| crystal | space group | system | method | remark | specific surface energy [J/m2] |
|---|---|---|---|---|---|
| Ba<sub>3</sub>MoO<sub>6</sub> | C2/m, monoclinic | (010) slab, 12.1 Å thick | r2SCAN+D3(BJ) | doubtful: the cells may differ in a second way, such as a distortion that only some of them made, so their differences needn't come from the stated change | 0.78 |
| Al<sub>3</sub>AsSb<sub>2</sub> | I-4m2, tetragonal | (100) slab, 6.4 Å thick | PET-OMAD-S (machine-learned potential) | - | 0.66 |
| PtAgBi2 | P-3m1 | (10-10) surface, 3.8 Å film | PET-OMat-S (machine-learned potential) | - | 0.42 |
| CrPdAs | Pnma, orthorhombic | (010) slab, 7.5 Å thick | r2SCAN+rVV10 | - | 1.50 |
| Ir<sub>2</sub>BiO<sub>6</sub> | P-31m, trigonal | (11-20) slab, 7.9 Å thick | SevenNet-0 (machine-learned potential) | not the ground state | 0.92 |
| Ca<sub>4</sub>Ag<sub>2</sub>InGa | R-3m, rhombohedral | (11-20) slab, 13.0 Å thick | DFT-PBEsol | - | 0.73 |
| BiInF<sub>6</sub> | R-3, rhombohedral | (11-20) slab, 11.7 Å thick | DFT-r2SCAN | doubtful: it includes the strain energy of another functional's geometry | 0.54 |
| CsTlTeSe<sub>2</sub> | C2/m, monoclinic | (010) slab, 8.1 Å thick | HISS | doubtful: it includes the strain energy of another functional's geometry | 0.24 |
| ordered PbS<sub>0.2</sub>Te<sub>0.8</sub> | C2/m, monoclinic | (100) slab, 12.9 Å thick | PET-MAD-S 1.6 (machine-learned potential) | - | 0.29 |
| Li<sub>2</sub>CdSb | Fm-3m, cubic | (110) slab, 9.5 Å thick | DFT-r2SCAN | - | 0.47 |
| Ta<sub>4</sub>CN<sub>3</sub> | P-6m2, hexagonal | (11-20) slab, 5.9 Å thick | DFT-PBEsol | - | 3.29 |
| Mg3HfNi4 | P4/mmm | (110) surface, 6.5 Å film | DFT-HSE06 | doubtful: it includes the strain energy of another functional's geometry | 1.37 |
| CoPTe | Pmn2<sub>1</sub>, orthorhombic | (100) slab, 5.4 Å thick | PET-OMat-S (machine-learned potential) | - | 0.90 |
| YPo | Fm-3m | (001) surface, 12.5 Å film | HISS | doubtful: it includes the strain energy of another functional's geometry | 0.08 |
| K<sub>5</sub>AuCl<sub>4</sub> | C2/m, monoclinic | (100) slab, 12.9 Å thick | HSE12s+SOC | doubtful: it includes the strain energy of another functional's geometry | 0.29 |
| HfV<sub>6</sub>Ge<sub>6</sub> | P6/mmm, hexagonal | (10-11) slab, 7.8 Å thick | DFT-r2SCAN | - | 1.97 |
| MgZrPdAg | F-43m, cubic | (110) slab, 18.6 Å thick | r2SCAN+SOC | - | 1.32 |
| CaPd<sub>2</sub>Au<sub>4</sub> | I4/mmm, tetragonal | (101) slab, 4.2 Å thick | PET-MAD-S 1.6 (machine-learned potential) | - | 1.19 |
| Y<sub>2</sub>HfO<sub>5</sub> | Cmcm, orthorhombic | (001) slab, 16.1 Å thick | vdW-DF-C09 | doubtful: it includes the strain energy of another functional's geometry | 1.58 |
| Co<sub>2</sub>AgCu | I4/mmm, tetragonal | (100) slab, 7.1 Å thick | DFT-HSE06 | doubtful: it includes the strain energy of another functional's geometry | 1.18 |
| ordered PbS<sub>0.8</sub>Se<sub>0.2</sub> | I4/m, tetragonal | (001) slab, 11.9 Å thick | DFT-PBEsol | - | 0.23 |
| LaRhGe | C2/m, monoclinic | (001) slab, 10.4 Å thick | DFT-r2SCAN | - | 0.86 |
| Cd<sub>3</sub>S<sub>2</sub>Te | Imm2, orthorhombic | (100) slab, 4.3 Å thick | MACE-MPA-0 (machine-learned potential) | - | 0.18 |
| MgPd<sub>2</sub> | Pnma, orthorhombic | (001) slab, 12.2 Å thick | r2SCAN+SOC | doubtful: it includes the strain energy of another functional's geometry | 1.51 |
| HfZr<sub>2</sub>NbN<sub>4</sub> | R-3m, rhombohedral | (11-20) slab, 6.4 Å thick | PET-OMat-S (machine-learned potential) | - | 2.19 |
| Sc<sub>2</sub>MnRh<sub>3</sub> | Cmmm, orthorhombic | (010) slab, 13.1 Å thick | PET-OMat-S (machine-learned potential) | - | 1.58 |
| V-phase Sc<sub>2</sub>AlSi<sub>2</sub> | - | (100) slab, 13.1 Å thick | DFT (LDA) | doubtful: it includes the strain energy of another functional's geometry | 1.73 |
| Pb<sub>2</sub>FeBiO<sub>6</sub> | C2/m, monoclinic | (010) slab, 8.5 Å thick | DFT-HSE06 | not the ground state; doubtful: it includes the strain energy of another functional's geometry | 0.33 |
| La<sub>2</sub>RhAs<sub>2</sub> | P6<sub>3</sub>/mmc, hexagonal | (11-20) slab, 4.2 Å thick | DFT-PBEsol | - | 1.08 |
| PtNi<sub>2</sub>Cu<sub>3</sub> | R-3m, rhombohedral | (0001) slab, 6.3 Å thick | EAM (force field) | - | 2.05 |
| VW<sub>4</sub>Si<sub>3</sub> | I4/mcm, tetragonal | (101) slab, 6.4 Å thick | DFT-r2SCAN | - | 2.56 |
| Mg3Ir2PtIn3 | P-62m | (10-10) surface, 6.6 Å film | DFT-HSE06 | doubtful: it includes the strain energy of another functional's geometry | 1.28 |